Simulation summary

tetragonal PtInPb intermetallic (P4/nmm); vdW-DF-cx; electronic DOS in a window of about ±0.2 eV centered on the Fermi energy: 0.369 states/eV per atom
Nb7Ru (Im-3m), +4.5% uniaxial strain along [001], other dimensions held; AM05; electronic DOS in a window of about ±0.2 eV centered on the Fermi energy: 1.153 states/eV per atom
orthorhombic MgPt₄Ni₂Pd₂ intermetallic (Imm2); r2SCAN; electronic DOS in a window of about ±0.2 eV centered on the Fermi energy: 0.662 states/eV per atom; spin polarisation in the vicinity of the Fermi level: -30.52 %; largest local magnetic moment (spin contribution): 1.025 μB
tetragonal NbRh₂Zn intermetallic (I4/mmm), applied [001]–[110] shear of +5.4%; r²SCAN-L; electronic DOS in a window of about ±0.2 eV centered on the Fermi energy: 0.400 states/eV per atom; average Fermi velocity: 5.295 10⁵ m/s; E_strained − E_unstrained: 13.67 meV atom⁻¹; shearing stress: 5.451 GPa
hexagonal CeZnIn intermetallic (P6₃/mmc); PBEsol (remark: doubtful); electronic DOS in a window of about ±0.2 eV centered on the Fermi energy: 2.281 states/eV per atom
cubic barium ruthenium zinc oxide Ba₂RuZnO₆ (Fm-3m); r2SCAN (remark: not the ground state); electronic DOS in a window of about ±0.2 eV centered on the Fermi energy: 0.503 states/eV per atom; spin polarisation in the vicinity of the Fermi level: 100 %; largest local magnetic moment (spin contribution): 1.189 μB
Ag3Ga2 (C2/m); r2SCAN; electronic DOS in a window of about ±0.2 eV centered on the Fermi energy: 0.251 states/eV per atom
tetragonal lanthanum nickel copper silicide La₂Ni₄CuSi₃ (P-4m2), -1.5% (110) biaxial strain; MS1; electronic DOS in a window of about ±0.2 eV centered on the Fermi energy: 0.650 states/eV per atom; E_strained − E_unstrained: 1.671 meV atom⁻¹; average of the two in-plane principal stresses (tension taken as positive): -1.520 GPa
AlB2-type ZrB2 (P6/mmm), +2% uniaxial strain along [0001], other dimensions held; MS-PBEl; electronic DOS in a window of about ±0.2 eV centered on the Fermi energy: 0.104 states/eV per atom; E_strained − E_unstrained: 5.066 meV atom⁻¹; tension-positive uniaxial stress: 8.065 GPa
tetragonal Lu₅Ru₄In intermetallic (P4/mmm), keeping the Sc₅Ru₄In lattice; HSEsol+SOC; electronic DOS in a window of about ±0.2 eV centered on the Fermi energy: 0.393 states/eV per atom
hexagonal Ti₅W intermetallic (P6/mmm); PBEsol; electronic DOS in a window of about ±0.2 eV centered on the Fermi energy: 1.080 states/eV per atom
NiSb2Se6 (C2/m); HISS; electronic DOS in a window of about ±0.2 eV centered on the Fermi energy: 0.317 states/eV per atom
orthorhombic LaFeCuAl₅ intermetallic (Imm2); optB88-vdW; electronic DOS in a window of about ±0.2 eV centered on the Fermi energy: 0.522 states/eV per atom
rhombohedral C₂Si₂Sn (R3m); rev-vdW-DF2; electronic DOS in a window of about ±0.2 eV centered on the Fermi energy: 0.146 states/eV per atom
orthorhombic titanium aluminum silicide Ti₂AlSi₂ (Immm); LDA (VWN); electronic DOS in a window of about ±0.2 eV centered on the Fermi energy: 0.519 states/eV per atom
rhombohedral BaC₂CoO₆ (R-3m); PBEsol+SOC; electronic DOS in a window of about ±0.2 eV centered on the Fermi energy: 0.448 states/eV per atom; largest local magnetic moment (spin contribution): 2.580 μB; maximum magnitude of the site-projected orbital moment: 0.406 μB